Simulation summary

Formula; Space group; Case; Functional; Result
In4Te2SeS; P3m1; +2.25% shear deformation between [0001] and [1-100]; PBE+D3(BJ); "energy relative to the unstrained cell 0.495 meV/atom; shear stress 0.222 GPa"
indium gallium aluminum arsenide (In2GaAlAs4); Pm; biaxially strained by -1% in the (001) plane; DFT (PBE); "energy relative to the unstrained cell 1.962 meV/atom; mean in-plane stress, positive in tension -1.118 GPa"